InGaP2 (space group No. 65)
functional: DFT (r2SCAN)
shear modulus (Hill average): 32.33 GPa
Young's modulus (Hill average): 84.12 GPa
Poisson's ratio (Hill average): 0.301
Vickers hardness (empirical estimate): 4.882 GPa
longitudinal speed of sound in a polycrystal: 5.167 km/s
transverse speed of sound in a polycrystal: 2.757 km/s

Ti4MoNi (space group No. 123)
functional: EAM (force field)
shear modulus (Hill average): 48.55 GPa
Young's modulus (Hill average): 129.8 GPa
elastic constant C11: 174.2 GPa
elastic constant C12: 114.7 GPa
elastic constant C13: 119.9 GPa
elastic constant C33: 140.5 GPa

Ta5Mn4Fe (space group No. 123)
functional: PET-OMat-S (machine-learned potential)
shear modulus (Hill average): 100.3 GPa
Young's modulus (Hill average): 261.8 GPa
elastic constant C11: 402.1 GPa
elastic constant C12: 137.4 GPa
elastic constant C13: 134.4 GPa
elastic constant C33: 399.2 GPa

Au5Ag2Al (space group No. 55)
functional: EAM (force field)
shear modulus (Hill average): 30.65 GPa
Young's modulus (Hill average): 85.75 GPa
Poisson's ratio (Hill average): 0.399
longitudinal speed of sound in a polycrystal: 3.470 km/s
transverse speed of sound in a polycrystal: 1.423 km/s
elastic Debye temperature: 187.1 K

HfTa5Mn6 (space group No. 65)
functional: PET-OMat-S (machine-learned potential)
shear modulus (Hill average): 96.63 GPa
Young's modulus (Hill average): 252.2 GPa
Poisson's ratio (Hill average): 0.305
longitudinal speed of sound in a polycrystal: 5.064 km/s
transverse speed of sound in a polycrystal: 2.681 km/s
elastic Debye temperature: 365.5 K

TaNbC (space group No. 156)
functional: PET-OMAD-S (machine-learned potential)
shear modulus (Hill average): 89.32 GPa
Young's modulus (Hill average): 234.6 GPa
elastic constant C11: 382.1 GPa
elastic constant C12: 109.6 GPa
elastic constant C13: 132.6 GPa
elastic constant C33: 371.1 GPa

Ba4CuAu2 (space group No. 12)
functional: PET-OMat-S (machine-learned potential)
shear modulus (Hill average): 8.02 GPa
Young's modulus (Hill average): 21.12 GPa
highest zone-centre vibration of the computed cell: 122.9 cm⁻¹
Poisson's ratio (Hill average): 0.316
longitudinal speed of sound in a polycrystal: 2.254 km/s
transverse speed of sound in a polycrystal: 1.169 km/s

CuHg2GaTeS3 (space group No. 8)
functional: SevenNet-0 (machine-learned potential)
shear modulus (Hill average): 14.23 GPa
Young's modulus (Hill average): 38.97 GPa
highest zone-centre vibration of the computed cell: 288.8 cm⁻¹
energy of mixing from CuHg2GaS4 and CuHg2GaTe4 in the I-42m structure: 22.42 meV/atom
Poisson's ratio (Hill average): 0.369
longitudinal speed of sound in a polycrystal: 3.308 km/s

Ba6Au3SbAs2 (space group No. 71)
functional: PET-OMat-S (machine-learned potential)
shear modulus (Hill average): 16.80 GPa
Young's modulus (Hill average): 43.05 GPa
highest zone-centre vibration of the computed cell: 104.8 cm⁻¹
energy of mixing from Ba2AuSb and Ba2AuAs in the Fm-3m structure: 0.685 meV/atom
Poisson's ratio (Hill average): 0.282
longitudinal speed of sound in a polycrystal: 2.831 km/s

CaYAgTe3 (space group No. 63)
functional: MACE-MPA-0 (machine-learned potential)
shear modulus (Hill average): 15.45 GPa
Young's modulus (Hill average): 40.53 GPa
highest zone-centre vibration of the computed cell: 157.4 cm⁻¹
Poisson's ratio (Hill average): 0.311
longitudinal speed of sound in a polycrystal: 3.131 km/s
transverse speed of sound in a polycrystal: 1.639 km/s

Sr2In3 (space group Fdd2)
functional: PET-OMAD-S (machine-learned potential)
shear modulus (Hill average): 19.09 GPa
Young's modulus (Hill average): 48.19 GPa
Poisson's ratio (Hill average): 0.262
longitudinal speed of sound in a polycrystal: 3.251 km/s
transverse speed of sound in a polycrystal: 1.846 km/s
elastic Debye temperature: 194.9 K

KSr2RuO5 (space group No. 71)
functional: MACE-MPA-0 (machine-learned potential)
remark: not the ground state
shear modulus (Hill average): 34.62 GPa
Young's modulus (Hill average): 91.38 GPa
Poisson's ratio (Hill average): 0.320
longitudinal speed of sound in a polycrystal: 5.294 km/s
transverse speed of sound in a polycrystal: 2.724 km/s
elastic Debye temperature: 363.2 K

Pt3Cu2 (space group No. 83)
functional: MACE-MPA-0 (machine-learned potential)
shear modulus (Hill average): 63.30 GPa
Young's modulus (Hill average): 171.1 GPa
elastic constant C11: 271.9 GPa
elastic constant C12: 149.6 GPa
elastic constant C13: 166.4 GPa
elastic constant C33: 227.0 GPa

Al5P2As2Sb (space group No. 8)
functional: PET-OMAD-S (machine-learned potential)
shear modulus (Hill average): 35.66 GPa
Young's modulus (Hill average): 91.23 GPa
Poisson's ratio (Hill average): 0.279
Vickers hardness (empirical estimate): 5.385 GPa
longitudinal speed of sound in a polycrystal: 5.854 km/s
transverse speed of sound in a polycrystal: 3.241 km/s

BaAl4O7 (space group P63/m)
functional: MACE-MPA-0 (machine-learned potential)
shear modulus (Hill average): 80.81 GPa
Young's modulus (Hill average): 205.1 GPa
elastic constant C11: 260.5 GPa
elastic constant C12: 117.2 GPa
elastic constant C13: 70.29 GPa
elastic constant C33: 294.2 GPa

HfZr4CN4 (space group No. 44)
functional: PET-OMAD-S (machine-learned potential)
shear modulus (Hill average): 141.5 GPa
Young's modulus (Hill average): 353.2 GPa
Poisson's ratio (Hill average): 0.248
longitudinal speed of sound in a polycrystal: 7.032 km/s
transverse speed of sound in a polycrystal: 4.071 km/s
elastic Debye temperature: 589.4 K